Simulation summary

Within HSE06 on r²SCAN geometries, an O atom (bonded to 1 In and 2 Ga; to 2 In and 2 Ga without the defect; 3.88 Å from the defect) at interstitial H (charge -1; as a hydroxyl; nearest metals In at 2.5 Å, In at 2.7 Å, Zn at 2.8 Å, In at 2.8 Å and In at 3.1 Å) in a-InGaZnO4 (low density, 5.24 g/cc) (remark: such values missed their lab check; a learned potential made the glass; metals trap two of the electrons, and in HSE06 such forms are almost never as stable as charge +1; includes a lasting rearrangement of the glass) is found to have a ¹⁷O quadrupolar coupling constant C_Q of 5.86 MHz.